Calculated properties

Task: estimate the SevenNet-0 (machine-learned potential) result for C3Ta2Zr (space group Immm, orthorhombic).
Answer: energy of formation -0.76 eV per atom